According to r2SCAN+D4, Hg3 S1 Se2 [P3m1] (at 8 GPa) has a theoretical band gap E_g of 0.00 eV.
At the AM05 level, Hf1 Pt1 Rh1 [Imm2] (on the lattice of TaRhPt) shows a theoretical band gap E_g of 0.00 eV.